Simulation summary

HfRu6P4 (P-6m2) | r²SCAN | reflectance at 450 nm 55 % | reflectance at 550 nm 51 % | reflectance at 633 nm 53 % | reflectance at 650 nm 53 %
HfMnAu4 (P4/mmm) | r²SCAN | reflectance at 450 nm 47 % | reflectance at 550 nm 47 % | reflectance at 633 nm 47 % | reflectance at 650 nm 47 %